First-principles data

DFT-PBEsol gives trigonal MgHgTe2 (P3m1) (remark: doubtful: the gap is so narrow that the bands may be inverted) a hole conductivity effective mass (directional harmonic mean) of 0.072 m_e. HSE06+D3(BJ) predicts that rhombohedral Ca2GeI6 (R-3m) (remark: doubtful) has a hole conductivity effective mass (directional harmonic mean) of 2.130 m_e.